DFT results

| Crystal | Space group | Case | Method | Magnetic moment [μB per atom] |
|---|---|---|---|---|
| CrLiSe$_2$ (10-10) | P-3m1, #164 | 9.5 Å film | HSE | 0.8 |
| FePt2Au | R-3m | (11-20) surface, 5.5 Å film | HSE | 1.0 |